Computed values

formula & system & method & remark & thermodynamically stable charge state for all Fermi levels in the gap of amorphous InGaZn$_{4}$O$_{7}$ [e] \\
\hline
aluminum on the zinc site near the interface of a-Al$_{2}$O$_{3}$ on a-InGaZn$_{4}$O$_{7}$ & 2.4 Å into the amorphous InGaZn4O7 from interface 2, at a site bonded to 4 O & TASK & one site in one model; shallow levels aren't counted & 1 \\